First-principles data

At the rev-vdW-DF2 level, HfVCN (space group R3m, #160) shows a density of states within about 0.2 eV of the Fermi level of 0.464 states/eV per atom and a mean Fermi velocity of 3.881 10⁵ m/s.
According to r2SCAN+D3(BJ), SnHfSe2Te2 (space group Pm, #6) ((100) in-plane biaxial strain of +1.2%) has a density of states within about 0.2 eV of the Fermi level of 0.213 states/eV per atom, an energy relative to the unstrained cell of 2.775 meV/atom and a mean in-plane stress, positive in tension of 1.207 GPa.
At the PBE+D3(BJ) level, WNbS3Te (space group P3m1, #156) ((0001) in-plane biaxial strain of -1%) shows a density of states within about 0.2 eV of the Fermi level of 0.562 states/eV per atom and a mean in-plane stress, positive in tension of -1.637 GPa.
According to DFT-r2SCAN, θ-Ni2Si (space group P63/mmc) has a density of states within about 0.2 eV of the Fermi level of 0.526 states/eV per atom.
According to DFT-PBEsol, La3Sc (space group Imm2) (+1.2% uniaxial strain along [010]) (remark: doubtful: the average over energy may be far from the value at the Fermi level itself, and can even change the other way) has a density of states within about 0.2 eV of the Fermi level of 1.705 states/eV per atom.
At the LAK level, CuNiCl4 (space group Cmmm) shows a density of states within about 0.2 eV of the Fermi level of 0.637 states/eV per atom, a spin polarisation near the Fermi level of 50.19 % and a largest spin moment on one atom of 1.483 μB.
According to DFT-PBE, Hg2AsF (space group R3m, #160) (pressure: 2 GPa) has a density of states within about 0.2 eV of the Fermi level of 0.221 states/eV per atom and a mean Fermi velocity of 5.095 10⁵ m/s.
According to DFT-r2SCAN, ZrCl3 (space group P6_3/mcm, #193) ((0001) in-plane biaxial strain of +1.6%) (remark: doubtful: the k-points may have missed a band edge, or a crossing of bands) has a density of states within about 0.2 eV of the Fermi level of 0.059 states/eV per atom.
According to DFT-PBEsol, D03 AlFe3 (pressure: 5 GPa) has a density of states within about 0.2 eV of the Fermi level of 0.900 states/eV per atom, a mean Fermi velocity of 2.327 10⁵ m/s, a spin polarisation near the Fermi level of -24.17 % and a largest spin moment on one atom of 2.294 μB. In experiments on AlFe3 (ordered bcc, Fm-3m) at ambient pressure, the ordered moment is 2.14 μB (for Fe, Fe site with eight Fe neighbours).
At the rSCAN level, B4SbN3 (space group P-43m, #215) shows a density of states within about 0.2 eV of the Fermi level of 0.066 states/eV per atom.
According to DFT-PBE, Ca2Hf2GeCl5 (space group Immm) (remark: doubtful: it relaxed to a cell whose proportions differ from the given one's by over 8%) has a density of states within about 0.2 eV of the Fermi level of 0.315 states/eV per atom.
According to PBE+D3(BJ), SbVS4 (space group P-6m2, #187) (at the lattice parameters of SbVSe4) has a density of states within about 0.2 eV of the Fermi level of 0.449 states/eV per atom, a spin polarisation near the Fermi level of 5.71 % and a largest spin moment on one atom of 1.063 μB.